First-principles data

Formula & Case & Theory & Remark & Thermochemical threshold energy at 0 K [eV] \\
\hline
gas-phase dissociative ionization e⁻ + BMe3(NCMe) → BMe2(NCMe) + CH3⁺ + 2 e⁻ & NCMe: acetonitrile & B2GP-PLYP-D3(BJ)//ωB97X-D3(BJ) & not checked against measurements & 12.41 \\
dissociative ionization of gas-phase SiHFI$_2$ by electron impact to give SiHFI⁺ + I + 2e⁻ & - & PBE0-D3(BJ)//ωB97X-D3(BJ) & not checked against measurements & 10.96 \\
the gas-phase ion-pair formation e⁻ + YCl2Br → YClBr⁺ + Cl⁻ + e⁻ & - & B2GP-PLYP-D3(BJ)//ωB97X-D3(BJ) & not checked against measurements & 8.31 \\
gas-phase dissociative ionization e⁻ + AlMe2(Me-amd) → AlMe(Me-amd)⁺ + CH3 + 2 e⁻ & Me-amd: N,N'-dimethylacetamidinato & B2GP-PLYP-D3(BJ)//ωB97X-D3(BJ) & not checked against measurements & 8.45 \\
formation of the CI⁺/Cl⁻ ion pair in electron collisions with free CClI molecules & - & B2GP-PLYP-D3(BJ)//ωB97X-D3(BJ) & not checked against measurements & 8.28 \\
gas-phase dissociative electron attachment e⁻ + SiMe2(OSiMe3)2 → SiMe2(OSiMe3)⁻ + OSiMe3 & parent molecule: octamethyltrisiloxane & B2GP-PLYP-D3(BJ)//ωB97X-D3(BJ) & not checked against measurements & 5.15 \\
the gas-phase dissociative ionization e⁻ + iBu → C3H6 + CH3⁺ + 2 e⁻ & parent molecule: isobutyl radical & ωB97M-V//ωB97X-D3(BJ) & not checked against measurements & 10.66 \\
formation of the TaF⁺/H⁻ ion pair in electron collisions with free TaHF molecules & - & ωB97M-V//ωB97X-D3(BJ) & not checked against measurements; a ground state's spin is unsure & 9.66 \\